Q: What does GGA-PBEsol give for Pb3Ge5 (lead germanide) in Pm, No. 6?
A: The average of the 4 shortest interatomic distances from the Pb site is 2.717 Å.